Simulation summary

Within PBE0-D3(BJ)//ωB97X-D3(BJ), dissociative ionization of gaseous AlCl(AsH3) to AlCl⁺ + AsH3 + 2e⁻ by electron impact (remark: not checked against measurements) is found to have a minimum energy thermochemically required for the reaction at 0 K of 9.27 eV.

the gas-phase dissociative ionization e⁻ + ZnMe(nBu) → Zn(nBu)⁺ + CH3 + 2 e⁻ was studied in PBE0-D3(BJ)//ωB97X-D3(BJ) (remark: not checked against measurements), where its minimum energy thermochemically required for the reaction at 0 K equals 9.74 eV.

Within PBE0-D3(BJ)//ωB97X-D3(BJ), dissociative ionization of gaseous AlF2I into AlFI + F⁺ + 2 e⁻ by electron impact (remark: not checked against measurements) is found to have a minimum energy thermochemically required for the reaction at 0 K of 23.70 eV.

the gas-phase dissociative ionization e⁻ + Si(nPr)(OMe)3 → Si(nPr)(OMe)2 + OCH3⁺ (rearranged) + 2 e⁻ was studied in B2GP-PLYP-D3(BJ)//ωB97X-D3(BJ) (remark: not checked against measurements), where its minimum energy thermochemically required for the reaction at 0 K equals 12.40 eV.

dissociative electron ionisation of an isolated FeOBr2 molecule into FeOBr⁺, atomic bromine and 2 outgoing electrons was studied in B2GP-PLYP-D3(BJ)//ωB97X-D3(BJ) (remark: not checked against measurements; spin-contaminated), where its minimum energy thermochemically required for the reaction at 0 K equals 11.81 eV.

Within ωB97M-V//ωB97X-D3(BJ), the gas-phase dissociative electron attachment e⁻ + GaMe2(SiMe3) → GaMe2 + SiMe3⁻ (remark: not checked against measurements) is found to have a minimum energy thermochemically required for the reaction at 0 K of 2.05 eV.

Within CCSD(T)//ωB97X-D3(BJ), the gas-phase dissociative ionization e⁻ + Se(NHMe)2 → Se(NHMe) + NHMe⁺ (rearranged) + 2 e⁻ (remark: not checked against measurements) is found to have a minimum energy thermochemically required for the reaction at 0 K of 8.13 eV.

Within ωB97M-V//ωB97X-D3(BJ), dissociative electron capture by RuBr yielding Ru⁻ + Br in the gas phase (remark: not checked against measurements; an atom's spin-orbit lowering may be too small) is found to have a minimum energy thermochemically required for the reaction at 0 K of 2.45 eV.

Within B2GP-PLYP-D3(BJ)//ωB97X-D3(BJ), the gas-phase dissociative ionization e⁻ + AlBr3(thf) → AlBr2(thf)⁺ + Br + 2 e⁻ (thf: tetrahydrofuran) (remark: not checked against measurements) is found to have a minimum energy thermochemically required for the reaction at 0 K of 10.13 eV.

the dissociative attachment of a free electron to MnBr(CO) (gas phase, products Mn(CO)⁻ and Br) was studied in CCSD(T)//ωB97X-D3(BJ) (remark: not checked against measurements; spin-contaminated), where its minimum energy thermochemically required for the reaction at 0 K equals 3.11 eV.

the gas-phase dissociative ionization e⁻ + SiCl(NH3) → Si(NH3)⁺ + Cl + 2 e⁻ was studied in CCSD(T)//ωB97X-D3(BJ) (remark: not checked against measurements), where its minimum energy thermochemically required for the reaction at 0 K equals 10.67 eV.

the gas-phase dissociative electron attachment e⁻ + NiCpF → NiCp + F⁻ was studied in B2GP-PLYP-D3(BJ)//ωB97X-D3(BJ) (remark: not checked against measurements), where its minimum energy thermochemically required for the reaction at 0 K equals 1.29 eV.